Calculated properties

r2SCAN run on Y3Cu2Ga3 [Cmcm] finished: volume per atom = 20.1 Å3/atom
r2SCAN+rVV10 run on K2NaNpBr6 [P21/c] finished: energy above hull (E_hull) = 34 meV atom⁻¹, cohesive energy per atom = 3.61 eV/atom, mass per unit volume = 4.11 g cm⁻³, formation enthalpy with spin-orbit coupling = -1.905 eV/atom
r2SCAN run on ZnAsF5 [C2/c] finished: ΔEf = -2.31 eV/atom
r2SCAN run on Zn2InO2(PO4) [C2/c] finished: average Bader charge of Zn = 1.37 e, average Bader charge of In = 2.02 e, average Bader charge of P = 3.88 e, average Bader charge of O = -1.44 e